r2SCAN meta-GGA predicts that BaAu$_4$In$_2$ (space group I4/mmm) has a CIELAB lightness of 86, a color coordinate a* of 0.00, a b* coordinate in CIELAB colour space of 4 and a CIELAB chroma of 4.
r2SCAN meta-GGA predicts that Mg3Ag4 (space group I4/mmm) has a CIELAB lightness of 89, a color coordinate a* of 1, a b* coordinate in CIELAB colour space of -5 and a CIELAB chroma of 5.
r2SCAN meta-GGA gives Y$_3$ZnIn$_3$Ge$_2$ (space group P$\bar{6}$2m) a CIELAB lightness of 79, a color coordinate a* of 1, a b* coordinate in CIELAB colour space of -4 and a CIELAB chroma of 4.
r2SCAN meta-GGA gives Pt$_7$Ga$_3$ (space group C2/m) a CIELAB lightness of 80, a color coordinate a* of -2, a b* coordinate in CIELAB colour space of 2 and a CIELAB chroma of 3.
r2SCAN meta-GGA gives Ca$_2$Zn$_2$Ge$_3$ (space group Cmcm) a CIELAB lightness of 76, a color coordinate a* of 0.00, a b* coordinate in CIELAB colour space of -3 and a CIELAB chroma of 3.
r2SCAN meta-GGA predicts that Au$_4$InSb (space group Cm) has a CIELAB lightness of 86, a color coordinate a* of 2, a b* coordinate in CIELAB colour space of -1 and a CIELAB chroma of 2.
r2SCAN meta-GGA predicts that Ti$_3$V$_2$Mo$_3$ (space group Immm) has a CIELAB lightness of 82, a color coordinate a* of -2, a b* coordinate in CIELAB colour space of 6 and a CIELAB chroma of 6.
r2SCAN+rVV10 gives HfNbS$_4$ (space group C2/m) a CIELAB lightness of 66, a color coordinate a* of -4, a b* coordinate in CIELAB colour space of 7 and a CIELAB chroma of 8.